Calculated properties

Sr2ZrVO6 (space group P4/mmm), +3% biaxial strain in the (001) plane by GGA-PBE -> net magnetic moment 0.10 μB per atom
tungsten titanium vanadium oxide (WTi2VO8) (space group Pmmm), -1.5% strain applied along the [100] axis by GGA-PBE -> net magnetic moment 0.15 μB per atom
lanthanum manganese hafnium oxide (La2MnHfO6) (space group P4/mmm), at a pressure of 1.5 GPa by GGA-PBEsol -> net magnetic moment 0.26 μB per atom
Nb3VSe4Te4 (space group P3m1), (10-10) plane strained biaxially by +3% by GGA-PBEsol -> net magnetic moment 0.07 μB per atom